Calculated properties

interstitial Tl atom in fluorinated silicate glass (SiOF) containing 7% F, charge state 0, averaged over the lowest-energy site in each cell / DFT (r2SCAN) (remark: not checked against measurements; the glass is a bond-switching model) / solution energy (against bulk Tl): 1.83 eV / solution energy (against a free Tl atom): -0.25 eV
HfZrO4 (Pc), Sr on Hf's site next to Y on Zr's site, polar orthorhombic phase, Hf and Zr in alternate (001) planes, charge -1, atom: Sr with 8 O at 2.34 to 2.92 Å, part of the defect / HSE06 ΔSCF on r2SCAN geometries (remark: such values missed their lab check, which had only other elements) / core-level Sr 3d binding-energy shift (relative to Sr on Hf's site at charge -2): 1.25 eV
a-InGaZnO4, Ga atom (with a share of the trapped electrons; neighbours O at 1.84, 1.91 and 1.91 Å; nearest metal In at 2.64 Å; 1.71 Å from the defect) at an O vacancy with one H 2.2 Å away (charge -1; as H on metal; the missing O was bonded to 1 In, 1 Ga and 1 Zn; the metals nearest to the vacant site are In at 1.6 Å, Ga at 1.7 Å, Zn at 2.5 Å, Zn at 2.7 Å and Ga at 3.7 Å) / DFT (r2SCAN) (remark: a learned potential made the glass; metals trap two of the electrons, and in HSE06 such forms are almost never as stable as charge +1) / gain of s electrons in the atom's sphere (relative to the same atom without the defect): 0.07
amorphous In-Ga-Zn-O (In:Ga:Zn = 5:1:3), O atom (neighbours Ga at 1.92 Å (which has 4 O), Zn at 2.04 Å (4 O), Zn at 2.16 Å (5 O), In at 2.25 Å (5 O); 2.76 Å from the defect) at an O vacancy holding one H (charge +1; as H on metal; the missing O was bonded to 2 In and 2 Zn; nearest metals Zn at 1.8 Å, In at 2.2 Å, In at 2.2 Å, Zn at 2.9 Å and Zn at 3.5 Å) / r2SCAN ΔSCF (remark: not checked against measurements; a learned potential made the glass; without the cell's charged background, about 0.2 eV higher per unit of positive charge) / core-level O 1s binding-energy shift (relative to its element's mean in the defect-free film): 0.54 eV
Si(111), with one F on each top Si atom, after adsorbing 3.5 F per nm², removal of one surface atom as SiF2(g), 1.15 nm² cell / RPBE//r2SCAN+rVV10 (remark: not checked against measurements; a rebuilt layer, which a real surface needn't reach; an upper bound) / removal energy (at the easiest site found, with any ligands taken from the surface): 1.50 eV
amorphous In-Ga-Zn-O (In:Ga:Zn = 5:1:6), O atom (bonded to 2 In and 1 Zn; 3.39 Å from the defect) at interstitial H (charge -1; as a hydroxyl; nearest metals Zn at 2.3 Å, Zn at 2.6 Å, In at 2.7 Å, In at 2.9 Å and In at 2.9 Å) / DFT (r2SCAN) (remark: such values missed their lab check; a learned potential made the glass; it may ionize in a larger cell; metals trap two of the electrons, and in HSE06 such forms are almost never as stable as charge +1; includes a lasting rearrangement of the glass) / quadrupole coupling C_Q of ¹⁷O: 5.64 MHz / field-gradient asymmetry η: 0.37
Sb-for-Ta substitution in amorphous Ta75Si25, avg. over sites / DFT (r2SCAN) (remark: not checked against measurements; a learned potential made the glass; only 2 sites gave a value; sites were chosen for an easy hop of the host's atom) / binding energy to a neighbouring Ta vacancy (positive if they attract): 0.31 eV
near-interface Si dangling bond with three C back-bonds at nitrided SiO2 on polar-face 4H-SiC, 0.7 Å into the 4H-SiC from interface 1, the Si face, (0001), of 4H-SiC against nitrided SiO2, total charge 0, reaction: Si• + H2S → Si-SH + H / LC-ωPBE (remark: one path at one site in one model; the bonds that change differ from those named; not checked against measurements) / energy of the initial state relative to the neutral dangling bond alone and H2S in the gas: 0.98 eV / energy of the transition state relative to the neutral dangling bond alone and H2S in the gas: 1.07 eV
SiH3N(CH3)2 adsorbed on Si-terminated tetragonal MoSi2(112) precovered with 3.6 (Cp) per nm², 1.65 nm² cell / r2SCAN+rVV10//rev-vdW-DF2 (remark: the same calculation in rev-vdW-DF2 missed its lab check on clean surfaces; the search may have missed a lower arrangement of the layer; the clean surface's cell may differ in width; it binds differently on the clean surface) / change in adsorption energy from the clean surface (positive if weaker): 0.94 eV
an In vacancy near the interface of Al2O3 on cation-terminated In0.5Ga0.5As(001), 0.3 Å into the In0.5Ga0.5As from interface 2, the lower cation-terminated (001) face of In0.5Ga0.5As against Al2O3, at a site bonded to 2 As + 3 O / hybrid DFT (HSE06) (remark: one site in one model; this method missed its lab check) / isotropic As-75 hyperfine coupling of the atom with the most spin (charge state 0): 179.3 MHz
zinc-blende AlAs (F-43m), Cr_Al defect, minimum-energy configuration at every charge state / DFT (r2SCAN) (remark: not checked against measurements) / transition level above valence band (+1/0): 0.42 eV / pressure coefficient of the transition level's height above the valence band (+1/0): 9 meV/GPa / pressure coefficient of the transition level's depth below the conduction band (+1/0): -29 meV/GPa
bixbyite In2O3 (Ia-3), Ca_In defect, on In bonded to 6 O at 2.18 Å on average, magnetization 1 μB per cell at charge 0 and 0 μB per cell at charge -1 / hybrid DFT (HSE06) (remark: the same atoms are lower as another defect; the host also self-traps holes; from an extrapolated curve; such barriers missed their lab check, and real ones can be far lower) / classical capture barrier from the configuration-coordinate curves (hole capture at charge -1): 0.02 eV / Marcus capture barrier (hole capture at charge -1): 0.04 eV
4H-SiC(0001):OH, with a 1:1 ratio of OH to top-layer Si atoms, ordered monolayer of the silanetriol C12H25F3O3Si (O-H* + R-Si(OH)3 → O-Si(OH)2R* + H2O, R = 12,12,12-trifluorododecyl), 2-molecule cell, 3.49 molecules/nm² / BEEF-vdW on rev-vdW-DF2 geometries (remark: this kind of calculation missed its lab check; on the hexagonally stacked one of this polytype's two terraces; such changes were mostly too negative; the silanes aren't cross-linked; the uncoated slab has two close forms, which differ in work function) / change in work function on coating (the step in the vacuum level, with no band bending): 2.13 eV
monoclinic O2Zr (P21/c), (Sc_Zr–Cl_O) defect complex, charge +1, spin 1/2, on the O site with 3 Zr at a mean 2.09 Å, about C1 symmetry, nucleus: Sc with 6 O at 2.01 to 2.30 Å and 1 Cl at 2.41 Å, part of the defect, 2.3 Å from the atom with the most spin / PBEsol on HSE06 geometries (remark: transition-metal guests' couplings missed their lab check; this charge is never the stable one) / isotropic ⁴⁵Sc hyperfine coupling a: -6.07 MHz / axial ⁴⁵Sc hyperfine coupling b (A∥ = a + 2b): 0.64 MHz
clean Mo(110), band of the bend of CH bonded to two C and Ru (mixed with the C-C stretch of CH bonded to two C and Ru; the highest in wavenumber of 6 such; 2 modes per cell) at the reacting site after the step RuCp2 → Ru(C5H5)* + C5H5*, 1.1 nm² per periodic cell / r2SCAN+rVV10 (remark: such values missed their lab check in r2SCAN+rVV10; the product may have lower forms) / harmonic wavenumber of the band's lowest mode: 1442 cm-1 / harmonic wavenumber of the band's highest mode: 1448 cm-1
bare θ-TaN(0001), ending in Ta, ordered monolayer of the amine C12H27N (R-NH2 → RNH2*, R = dodecyl) / rev-vdW-DF2 (remark: not checked against measurements; the uncoated surface has a lower, rebuilt form; a small difference, which magnifies errors) / reaction energy per added molecule (on going from 3.84 to 4.48 per nm², negative if favourable): -1.8 eV / reaction energy per added molecule (on going from 4.48 to 5.38 per nm², negative if favourable): -1.3 eV
gas-phase dissociative electron attachment e⁻ + Pt(OH)(acac) → Pt(acac) + OH⁻, acac: acetylacetonato / r2SCAN-D4//ωB97X-D3(BJ) (remark: not checked against measurements) / thermochemical threshold energy at 0 K: 2.17 eV
Co (P63/mmc), cleavage through a sheet of Pt on Co sites in the (0001) plane, 4.78 Pt per nm² or 1 per 4 primitive cells of the plane, neutral cell, cut between atomic planes 1.98 Å apart / r2SCAN+rVV10 on rescaled PBEsol geometries (remark: the same calculation in PBEsol missed its lab check) / change in the relaxed work of separation per Pt atom (its segregation energy from the crystal to the new surface, negative if it embrittles): -0.55 eV / relative change in the relaxed work of separation (from the pure crystal's): -8.3 %
the reaction TiF2* → TiF* + F* on Al-terminated γ-TiAl(110) precovered with 17.5 Al per nm², 1.37 nm² cell / harmonic transition-state theory on rev-vdW-DF2 (remark: this method missed its lab check on clean surfaces' barriers) / log10 of the forward rate constant in s⁻¹ (200 °C): 7.0 / log10 of the forward rate constant in s⁻¹ (300 °C): 8.1 / log10 of the forward rate constant in s⁻¹ (400 °C): 8.8 / log10 of the backward rate constant in s⁻¹ (300 °C, per site at unit coverages): 8.7
amorphous Ga-Zn oxide (Ga:Zn = 1:1), Zn atom (bonded to 4 O; 3.90 Å from the defect) at an O vacancy (charge +2; the missing O was bonded to 2 Ga and 1 Zn; nearest metals Zn at 2.5 Å, Ga at 2.9 Å, Ga at 2.9 Å, Zn at 2.9 Å and Ga at 3.1 Å) / DFT (r2SCAN) (remark: not checked against measurements; a learned potential made the glass; includes a lasting rearrangement of the glass; without the cell's charged background, about 0.2 eV higher per unit of positive charge; with the core hole its sign may differ) / initial-state Zn 1s binding-energy shift (relative to its element's mean in the defect-free film): 0.39 eV / initial-state Zn 1s binding-energy shift (relative to the same atom without the defect): -0.02 eV
amorphous In-Ga-Zn oxide (In:Ga:Zn = 2:1:3), O atom (bonded to 2 In, 1 Ga and 1 Zn; to 1 In, 1 Ga and 1 Zn without the defect; 2.87 Å from the defect) at an O vacancy (charge +2; the missing O was bonded to 3 In and 1 Zn; nearest metals In at 2.3 Å, In at 2.3 Å, In at 2.4 Å, Zn at 2.8 Å and Zn at 3.3 Å) / HSE06 on r2SCAN geometries (remark: such values missed their lab check; a learned potential made the glass) / quadrupole coupling C_Q of ¹⁷O: -3.65 MHz
an extra B atom in amorphous W50Si20N30, relaxed from the largest voids, mean over sites / DFT (r2SCAN) (remark: a learned potential made the glass) / Bader charge of B (at rest): -0.40 e / Bader volume of B (at rest): 8.9 Å³ / magnetic moment of B (at rest): 0 μB / distance from B to its nearest atom (at rest): 1.88 Å
SiH3N(CH3)2(ads) → N(CH3)2(ads) + SiH3(ads) on the Si-terminated (110) surface of Mo3Si at a PF3 precoverage of 3.7 nm⁻², slab cell with a surface area of 1.35 nm² / rev-vdW-DF2 (remark: this method missed its lab check on clean surfaces' barriers) / energy of the transition state relative to the gas-phase reactant: 0.00 eV / energy of the transition state less that on the clean surface, both relative to the gas: 0.73 eV
O_i near the SiO2/Si0.75Ge0.25(001) interface, Si0.75Ge0.25 strained to Si, depth of 2.4 Å in amorphous SiO2 from interface 1, 2 Si neighbor(s) in charge state 0, 2 Si neighbor(s) in charge state -2 / TASK (remark: one site in one model; shallow levels aren't counted; the defect moves or rebonds away from this site; its depth differs with its charge) / stable charge with the Fermi level at the VBM of Si0.75Ge0.25: -1 e / stable charge with the Fermi level at the CBM of Si0.75Ge0.25: -2 e
amorphous Al2O3 with a surface OH density of 7.2 nm⁻², C atom (bonded to H and 2 C; one of 5 alike) of intact adsorbed SiPh(OMe)3, surface coverage 0.45 nm⁻² / HSE06 ΔSCF on r2SCAN+rVV10 geometries (remark: not checked against measurements; one small patch, and a learned potential made the glass; the surface is metastable, as it has a lower form) / core-level C 1s binding-energy shift (relative to C bonded to H and 2 C in gaseous SiPh(OMe)3, a mean over 5 such atoms): 0.07 eV
W on Ga's site with added H near the interface of amorphous Al2O3 on β-Ga2O3(-201), 0.3 Å into the β-Ga2O3 from interface 1 / DFT (r2SCAN) (remark: one site in one model; not checked against measurements) / binding energy (positive if bound) relative to interstitial H 4.3 Å into the β-Ga2O3 (Fermi level at the CBM of β-Ga2O3): 0.81 eV
amorphous Al2O3 sandwiched between two Mo(110) electrodes, Al atom (bonded to 5 O at 1.79 to 2.04 Å; 4.8 Å into the amorphous Al2O3 from the electrode's outer plane) in a stack / r2SCAN ΔSCF (remark: atoms' shifts narrowly missed their lab check; one small model of the interface; the stack has a lower, rebuilt form; the shift's zero is unsure by a few tenths of an eV; the frozen core made Al's shifts 12% off in test molecules) / core-level Al 2p binding-energy shift (relative to the mean line 3 to 5.5 Å from the metal in the amorphous Al2O3): -0.04 eV
SiMe3Cl adsorbed on GaN(10-10), with one NH2 on each top Ga and one H on each top N, molecular adsorbate, areal density 1.01 nm⁻² / r2SCAN+rVV10 / deformation energy of the surface: 0.00 eV / deformation energy of the adsorbate: 0.01 eV / interaction energy of the deformed adsorbate and surface: -0.46 eV / nonlocal dispersion term of the adsorption energy: -0.29 eV
amorphous In-Zn oxide (In:Zn = 1:1), O atom (bonded to 1 In and 3 Zn at 1.90 to 2.16 Å), defect-free, quenched sample 6 / DFT (r2SCAN) (remark: such values missed their lab check; a learned potential made the glass) / quadrupole coupling C_Q of ¹⁷O: 3.17 MHz / field-gradient asymmetry η: 0.79
gaseous Mo(CO)5(PMe3), name: pentacarbonyl(trimethylphosphine)molybdenum / G0W0@ωB97X-D3(BJ)//ωB97X-D3(BJ) (remark: not checked against measurements) / binding energy of occupied level 7 (counted from the highest, with levels of like energy grouped): 14.3 eV / binding energy of occupied level 8 (counted from the highest, with levels of like energy grouped): 14.6 eV / binding energy of occupied level 9 (counted from the highest, with levels of like energy grouped): 15.0 eV / binding energy of occupied level 10 (counted from the highest, with levels of like energy grouped): 15.1 eV / binding energy of occupied level 11 (counted from the highest, with levels of like energy grouped): 15.3 eV / binding energy of occupied level 12 (counted from the highest, with levels of like energy grouped): 15.4 eV
AlNi (Pm-3m), randomly distributed substitutional Ta on Al sites, defect site fraction 2.8/100 overall, 6% on Al sites, spin-polarized with FM initial guess / LDA on PBEsol geometries / mean size of an atom's magnetic moment: 0.00 μB / largest size of an atom's magnetic moment: 0.00 μB
amorphous In-Ga-Zn-O (In:Ga:Zn = 1:4:1), 102 O atoms, sample 3, generated by quenching, no defect introduced / DFT (r2SCAN) (remark: such values missed their lab check; a learned potential made the glass) / mean size of the quadrupole coupling C_Q of ¹⁷O (over all): 4.68 MHz / mean size of the quadrupole coupling C_Q of ¹⁷O (over the 83 bonded to 3 metals): 5.04 MHz / mean size of the quadrupole coupling C_Q of ¹⁷O (over the 19 bonded to 4 metals): 3.09 MHz